Simulation summary

* trigonal Pt₂Ni₃Ge₂Si₃ (P3m1): SCAN N(E) within ~0.2 eV of EF 0.439 states/eV per atom
* AuGaSeTe (P-6m2): LDA N(E) within ~0.2 eV of EF 0.405 states/eV per atom
* ZrSnTe₄, atomically thin sheet: PBE N(E) within ~0.2 eV of EF 0.317 states/eV per atom
* TaNb3N4 (R-3m): PBE N(E) within ~0.2 eV of EF 0.458 states/eV per atom
* MgNiZn (Imma), at 3 GPa: LDA N(E) within ~0.2 eV of EF 0.417 states/eV per atom
* hcp titanium: LDA N(E) within ~0.2 eV of EF 1.105 states/eV per atom, Fermi-surface average of vF 2.671 10⁵ m/s
* trigonal MoRu (P3̄m1): optB88-vdW N(E) within ~0.2 eV of EF 1.048 states/eV per atom
* HfTiMo2C4 (C2/m), -3% uniaxial strain along [010]: r2SCAN N(E) within ~0.2 eV of EF 0.257 states/eV per atom, elastic strain energy 16.16 meV per atom, uniaxial stress σ (positive in tension) -16.47 GPa
* Mg2AuAg (Fm-3m), +3% biaxial strain in the (111) plane: revPBE N(E) within ~0.2 eV of EF 0.288 states/eV per atom, Fermi-surface average of vF 12.46 10⁵ m/s, mean biaxial stress (tension positive) 4.210 GPa
* hexagonal Ga₂NP (P6̄m2), in the unit cell of Al₂NP: LDA (remark: doubtful) N(E) within ~0.2 eV of EF 0.085 states/eV per atom
* trigonal TaNbMo (P3m1), in the unit cell of TaWMo: r2SCAN+rVV10 N(E) within ~0.2 eV of EF 0.875 states/eV per atom, Fermi-surface average of vF 5.017 10⁵ m/s
* tetragonal GeInSbS₄ (I4̄m2): optB88-vdW N(E) within ~0.2 eV of EF 0.101 states/eV per atom